| formula | symmetry | system | theory | remark | result |
|---|---|---|---|---|---|
| HfZrO4 | P-1 | Re substitutional on Zr, ordered compound, μi set to the pure elements | HSE | an unsure finite-size correction; a hybrid suits this metal reservoir poorly; not checked against measurements | energy of formation for net charge -5 with the electron chemical potential at the VBM 32.13 eV |
| rhombohedral Bi2Te3 | - | H substitutional on Te, 6c site with 3 Bi and 2 Te contacts averaging 3.36 Å, at the point in the growth window where the defect forms most readily, element-referenced μ(H) = -0.71 eV and μ(Te) = -0.45 eV | r2SCAN+rVV10 with HSE06 band edges | not checked against measurements | energy of formation for net charge +1 with the electron chemical potential at the VBM 1.66 eV; energy of formation for net charge 0 with the electron chemical potential at the VBM 2.44 eV; energy of formation for net charge -1 with the electron chemical potential at the VBM 3.02 eV; energy of formation for net charge -2 with the electron chemical potential at the VBM 3.82 eV; energy of formation for net charge -3 with the electron chemical potential at the VBM 3.98 eV; midgap formation energy 2.08 eV |
| Mg3CdTe4 | P-43m | Bi substitutional on Te, chemically ordered alloy, growth conditions giving the lowest formation energy, Δμ(Bi) = 0 eV, Δμ(Te) = -1.03 eV with respect to elemental Bi and Te | r2SCAN+rVV10 with HSE06 band edges | an unsure finite-size correction; not checked against measurements | energy of formation for net charge +5 with the electron chemical potential at the VBM 1.35 eV |
| sapphire (Al2O3) | - | S substitutional on O, under the most favourable growth conditions for the dopant, Δμ_S = 0 eV and Δμ_O = -3.44 eV relative to the elemental phases | r2SCAN with HSE06 band edges | an unsure finite-size correction; not checked against measurements | energy of formation for net charge +6 with the electron chemical potential at the VBM -5.68 eV; energy of formation for net charge +5 with the electron chemical potential at the VBM -5.78 eV; energy of formation for net charge +4 with the electron chemical potential at the VBM -4.54 eV |
| Pb2ZrTiO6 | R3m | Be on Zr's site, in the growth that favours it most, with chemical potentials relative to the elements of -4.85 eV for Be and -9.04 eV for Zr | r2SCAN with HSE06 band edges | not checked against measurements | energy of formation for net charge -2 with the electron chemical potential at the VBM 3.56 eV; midgap formation energy -0.31 eV |
| zinc-blende BP | - | K interstitial, at the chemical-potential limit giving the lowest formation energy, Δμ(K) = -0.54 eV (elemental reference) | r2SCAN with HSE06 band edges | a lower state may be missing; not converged with the cell's size; not checked against measurements | energy of formation for net charge +1 with the electron chemical potential at the VBM 10.45 eV; midgap formation energy 11.43 eV |
| 2H-MoSe2 | - | Ba substitutional on Mo, under the most favourable growth conditions for the dopant, Δμ_Ba = -4.64 eV and Δμ_Mo = -1.99 eV relative to the elemental phases | r2SCAN+rVV10 with HSE06 band edges | the defect may not keep this charge in a larger cell; not checked against measurements | energy of formation for net charge +2 with the electron chemical potential at the VBM 7.53 eV |
| tetragonal BaTiO3 | P4mm | interstitial Pt, in the growth that favours it most, with chemical potentials relative to the elements of 0 eV for Pt | r2SCAN with HSE06 band edges | the perfect host is probably unstable at 0 K; a lower state may be missing; not checked against measurements | energy of formation for net charge +4 with the electron chemical potential at the VBM -0.93 eV; energy of formation for net charge +3 with the electron chemical potential at the VBM -0.51 eV; energy of formation for net charge +2 with the electron chemical potential at the VBM 0.13 eV; midgap formation energy 3.44 eV |